DFT results

| crystal | system | functional | remark | result |
|---|---|---|---|---|
| low-density non-crystalline InGaZnO4 (mass density 5.53 g/cm³) | In atom (neighbours O at 2.05, 2.18, 2.20 and 2.31 Å; nearest metal Zn at 3.04 Å; 1.93 Å from the defect) with the most spin in its sphere at an O vacancy holding one H (charge 0; as H on metal; the missing O was bonded to 2 In and 1 Zn; nearest metals In at 1.9 Å, In at 2.3 Å, Zn at 2.4 Å, In at 3.2 Å and Zn at 3.3 Å) | r²SCAN | not checked against measurements; a learned potential made the glass; this method's Ga and In couplings were 30 to 70% too small in two measured radicals; the isotropic part lacks core polarization; this form is never the stable one in HSE06 | isotropic ¹¹⁵In hyperfine coupling 4706 MHz; principal ¹¹⁵In hyperfine value (smallest in size) 4603 MHz; principal ¹¹⁵In hyperfine value (middle in size) 4604 MHz; principal ¹¹⁵In hyperfine value (largest in size) 4911 MHz |
| bare Ru(0001) | (cyclopentadienyl)tris(dimethylamido)hafnium adsorbed on a full inhibitor layer of HCOOH (bound by HCOOH → CHO2* + ½ H2; 7.6 per nm²), less one molecule per cell,, 1.57 nm² cell | r²SCAN+rVV10 | - | shortest distance from the molecule's Hf to an inhibitor's H 2.98 Å; height of the precursor's Hf above the undisturbed layer's top heavy atom 3.8 Å; net Bader charge of the adsorbed molecule 0.03 e |